formula; symmetry; system; theory; remark; result
TiPt8; I4/mmm; -; DFT (PBEsol); not checked against measurements; "ρ₀λ product along a (constant mean free path approximation) 7.65 ×10⁻¹⁶ Ω m²; (ρ₀λ)_c, constant mean free path 6.83 ×10⁻¹⁶ Ω m²; direction-averaged ρ₀λ product (constant mean free path approximation) 7.36 ×10⁻¹⁶ Ω m²"
A7 P; R-3m; r2SCAN structure; DFT (PBEsol); without dispersion, so weakly bound layers or chains may lie too far apart; "ρ₀λ product along a (constant mean free path approximation) 28.6 ×10⁻¹⁶ Ω m²; (ρ₀λ)_c, constant mean free path 31.6 ×10⁻¹⁶ Ω m²; ρ_0λ from the directionally averaged conductivity in the constant-mean-free-path approximation 29.5 ×10⁻¹⁶ Ω m²"
AlB2; P6/mmm; r2SCAN structure; LAK; -; "ρ₀λ product along a (constant mean free path approximation) 11.2 ×10⁻¹⁶ Ω m²; (ρ₀λ)_c, constant mean free path 6.67 ×10⁻¹⁶ Ω m²; ρ_0λ from the directionally averaged conductivity in the constant-mean-free-path approximation 9.13 ×10⁻¹⁶ Ω m²"
La2Zn17; R-3m; r2SCAN structure; DFT (r2SCAN); -; "ρ₀λ product along a (constant mean free path approximation) 22.0 ×10⁻¹⁶ Ω m²; (ρ₀λ)_c, constant mean free path 21.1 ×10⁻¹⁶ Ω m²; ρ_0λ from the directionally averaged conductivity in the constant-mean-free-path approximation 21.7 ×10⁻¹⁶ Ω m²"
TiSnSb; Fddd; relaxed using the r2SCAN functional, a the shortest axis and c the longest; DFT (PBEsol); -; "ρ₀λ product along a (constant mean free path approximation) 19.3 ×10⁻¹⁶ Ω m²; ρ₀λ product along b (constant mean free path approximation) 17.7 ×10⁻¹⁶ Ω m²; (ρ₀λ)_c, constant mean free path 27.6 ×10⁻¹⁶ Ω m²; ρ_0λ from the directionally averaged conductivity in the constant-mean-free-path approximation 20.7 ×10⁻¹⁶ Ω m²"
Ru3Sn7; Im-3m; crystal structure from r2SCAN; DFT (r2SCAN); -; ρ₀ × λ, isotropic constant electron mean free path 25.6 ×10⁻¹⁶ Ω m²
BaAg5; P6/mmm; -; hybrid DFT (HSE06); not checked against measurements; "ρ₀λ product along a (constant mean free path approximation) 21.3 ×10⁻¹⁶ Ω m²; (ρ₀λ)_c, constant mean free path 8.87 ×10⁻¹⁶ Ω m²; direction-averaged ρ₀λ product (constant mean free path approximation) 14.5 ×10⁻¹⁶ Ω m²"
Mg2Tl; P-62m; crystal structure from r2SCAN; LAK; -; "ρ₀λ product along a (constant mean free path approximation) 17.5 ×10⁻¹⁶ Ω m²; (ρ₀λ)_c, constant mean free path 11.5 ×10⁻¹⁶ Ω m²; ρ_0λ from the directionally averaged conductivity in the constant-mean-free-path approximation 14.9 ×10⁻¹⁶ Ω m²"
Zr2NiAs2; P63/mmc; crystal structure from r2SCAN; hybrid DFT (HSE06); -; "ρ₀λ product along a (constant mean free path approximation) 45.1 ×10⁻¹⁶ Ω m²; (ρ₀λ)_c, constant mean free path 43.8 ×10⁻¹⁶ Ω m²; ρ_0λ from the directionally averaged conductivity in the constant-mean-free-path approximation 44.6 ×10⁻¹⁶ Ω m²"
Nb2CAs MAX phase; P63/mmc; r2SCAN structure; DFT (PBEsol); -; "ρ₀λ product along a (constant mean free path approximation) 13.7 ×10⁻¹⁶ Ω m²; (ρ₀λ)_c, constant mean free path 10.7 ×10⁻¹⁶ Ω m²; ρ_0λ from the directionally averaged conductivity in the constant-mean-free-path approximation 12.5 ×10⁻¹⁶ Ω m²"
BaZnSn; P63/mmc; crystal structure from r2SCAN; LAK; -; "ρ₀λ product along a (constant mean free path approximation) 84.5 ×10⁻¹⁶ Ω m²; (ρ₀λ)_c, constant mean free path 203 ×10⁻¹⁶ Ω m²; ρ_0λ from the directionally averaged conductivity in the constant-mean-free-path approximation 105 ×10⁻¹⁶ Ω m²"
fcc rhodium metal; -; crystal structure from r2SCAN; r2SCAN + SOC; -; ρ₀ × λ, isotropic constant electron mean free path 3.31 ×10⁻¹⁶ Ω m²